{"formula": "CdInGaSe2Te2", "sg": "#5", "case": "under an applied pressure of 3 GPa", "xc": "DFT-PBEsol", "lowest zone-center optical phonon frequency (negative if imaginary) [1/cm]": 47.31}
{"formula": "Hg3As2I2", "sg": "#2", "xc": "rVV10", "remark": "doubtful: it relaxed to a cell whose proportions differ from the given one's by over 8%", "E_f [eV atom⁻¹]": -0.22}
{"formula": "HfNiCuIn", "sg": "F-43m", "xc": "DFT-PBEsol", "elastic stiffness coefficient c44 [GPa]": 86.85, "polycrystalline Poisson's ratio ν (Hill average)": 0.328, "polycrystalline longitudinal elastic wave velocity vl [km s⁻¹]": 4.510, "vt (polycrystal) [km s⁻¹]": 2.282, "Debye temperature from elastic constants [K]": 307.2}
{"formula": "AgZnAlTe3", "sg": "#8", "xc": "PET-OMat-S+D3(BJ) (machine-learned potential)", "remark": "without LO-TO splitting", "ω_max(Γ) [1/cm]": 333}
{"formula": "In2O3", "sg": "#62", "experimental value": "In2O3 (Ia-3): band gap = 2.8 eV (indirect)", "xc": "rev-vdW-DF2", "calculated Eg [eV]": 0.39}
{"formula": "Ir3Cu", "sg": "#47", "xc": "DFT (r2SCAN)", "resistivity ρ at 300 K [micro-ohm cm]": 11.6}
{"formula": "ZrTaNbSi6", "sg": "P2", "xc": "DFT (r2SCAN)", "average distance from the Nb site to its 10 nearest neighbors [Å]": 2.734}
{"formula": "HfTiP", "sg": "P-62m", "xc": "BEEF-vdW", "density of electronic states g(E) within roughly 0.2 eV on either side of the Fermi level [states/eV per atom]": 0.942}